1. Ca2PbF6 (P-6): r2SCAN+rVV10 volumetric mass density 5.72 g/cm3, energy relative to competing phases 28 meV atom⁻¹, cohesive energy (E_coh) 5.12 eV/atom
2. Li13Zn11N12 (Pmm2), neutral vacancy on the nitrogen sublattice, nitrogen-rich environment: r2SCAN meta-GGA formation energy 0.27 eV
3. TlYS2 (R-3m), (0001) surface: HSE06, as a correction to r2SCAN+rVV10 electron affinity (EA) from the HSE06 hybrid functional 2.10 eV
4. Pd8GeS (P-4): r2SCAN+rVV10 E_form -0.26 eV/atom
5. LiIn2GaSb2Te2 (P-4m2), (001) surface: r2SCAN+rVV10 specific surface energy 0.39 J/m²
6. WFeAs4 (P2_1/c): DFT-LDA magnetic moment per atom 0.00 μ_B/atom
7. wurtzite NiO: r2SCAN meta-GGA magnetic moment per atom 0.00 μ_B/atom
8. ScAl31N32 (P-43m): r2SCAN meta-GGA magnetic moment per atom 0.00 μ_B/atom
9. CsHfReN4 (R-3m): r2SCAN+rVV10 bulk modulus B0 49 GPa
10. Y2Co3Ni (R-3m): r2SCAN meta-GGA E_form -0.18 eV/atom
11. PbCd3Si2O9 (P2_1/c): r2SCAN meta-GGA V/N 12.8 Å3/atom
12. Ni5Zn2B2As (P4/mbm), (110) surface: RPBE (remark: on (110), next to As, B and Ni) RPBE energy of H2 fragments coadsorbed on neighboring sites 0.38 eV
13. Mg3Co4Al8 (Fm-3m): r2SCAN meta-GGA magnetic moment per atom 0.01 μ_B/atom
14. otavite (CdCO3): HSE06 hybrid DFT magnetic moment per atom 0.00 μ_B/atom
15. ZnTa2O6 (R3): DFT (PBEsol) modulus of elasticity in shear 63 GPa, elastic modulus (E) 166 GPa
16. Fe4Ni5Al10 (I4/m), (110) surface: r2SCAN meta-GGA work function Φ 4.34 eV
17. LaCo2 (P6/mmm): r2SCAN meta-GGA calculated electronic band gap 0.00 eV
18. K3BiCl6 (P21/c), no spin: HSEsol E_form -1.72 eV/atom
19. CdZnSnGeN4 (Pc): r2SCAN+rVV10 V/N 13.2 Å3/atom
20. Ti2W7N10 (P4/mmm): r2SCAN meta-GGA V/N 11.0 Å3/atom
21. NaBa2OsO6 (Fm-3m), (110) surface: r2SCAN meta-GGA specific surface energy 0.74 J/m²
22. PrBO3 (Pnma): r2SCAN meta-GGA modulus of elasticity in shear 57 GPa, elastic modulus (E) 147 GPa
23. B-V2O5, (111) surface, on: anion: r2SCAN+U E_ads(H) on an anion -1.25 eV
24. LaNiGa (P4/nmm): r2SCAN meta-GGA magnetic moment per atom 0.00 μ_B/atom